Computed values

We ran DFT-PBE on a neutral missing arsenic atom (site 2 of 2) in orthorhombic In2Al2As3P (No. 42) (40-atom cell) and found that its theoretical width of the largest electronic gap close to E_F is 0.651 eV and its theoretical occupied-unoccupied gap is 0.000 eV.
When FeCo2NiB2 (Fmm2) is calculated with optB86b-vdW (remark: doubtful: it includes the strain energy of another functional's geometry), the ΔH_f is -0.25 eV/atom.
We ran SevenNet-0 (machine-learned potential) on RuNiGeSi (P21) and found that its Hill-averaged shear modulus G_H is 33.05 GPa, its E_Hill is 92.34 GPa, its ν_VRH is 0.397, its polycrystalline longitudinal sound velocity is 4.818 km/s, its isotropic aggregate V_S is 1.990 km/s and its θ_D from elastic constants is 285.4 K.
We ran DFT (LDA) on a 2D sheet of rhombohedral GeSb2Te4 (No. 160) (1 layer) and found that its theoretical lowest direct bandgap is 0.538 eV.